Calculated properties

We ran DFT (r2SCAN) on Ca2Zn2P3 (space group C2/m) and found that its distance to the next valence band is 0.46 eV. We ran r2SCAN+rVV10 on K2CrSe3 (space group C2/c) and found that its mean spins with what they induce (Cr) is 2 μB. When MoNb₅Ru₂ (space group I4/mmm, #139) is calculated with DFT (r2SCAN), the interband ε2 (3 eV) is 21 and the interband ε2 (5 eV) is 17. When CoCuPt₂ (space group Cmmm, #65) is calculated with DFT (r2SCAN), the net magnetic moment is 0.00 μB per atom. When Sc4RuCu2 (space group R-3m) is calculated with DFT (r2SCAN) (remark: metallic, and in good metals electrons carry most of the heat), the bulk over shear modulus is 2.03, the longitudinal sound speed is 5.17 km/s, the transverse sound speed is 2.82 km/s, the mean sound speed is 3.14 km/s, the Debye temperature is 353 K and the minimum lattice thermal conductivity is 0.85 W/(m K). We ran r2SCAN + SOC on Bi₆O₁₂Pu (space group R-3, #148) and found that its valence spin splitting is 0.00 meV, its valence spin splitting coefficient α is 0.00 eV Å, its conduction spin splitting is 0.00 meV and its conduction spin splitting coefficient α is 0.00 eV Å. When Fe₂LaO₆Pb (space group Imm2, #44) is calculated with r2SCAN+U, the states at the Fermi level per eV per atom of its element (Pb 6s) is 0.005, the states at the Fermi level per eV per atom of its element (Pb 6p) is 0.001, the states at the Fermi level per eV per atom of its element (La 5d) is 0.005, the states at the Fermi level per eV per atom of its element (La 4f) is 0.004, the states at the Fermi level per eV per atom of its element (Fe 3d) is 0.12 and the states at the Fermi level per eV per atom of its element (O 2p) is 0.13. We ran DFT (r2SCAN) on Cr₂Ir₃V (space group Cmmm, #65) and found that its electrons per atom (filled shells, V 3d) is 3.8, its band centre from the Fermi level (filled shells, V 3d) is -2.39 eV, its electrons per atom (filled shells, Cr 3d) is 5.0, its band centre from the Fermi level (filled shells, Cr 3d) is -2.12 eV, its electrons per atom (filled shells, Ir 5d) is 7.9 and its band centre from the Fermi level (filled shells, Ir 5d) is -3.40 eV.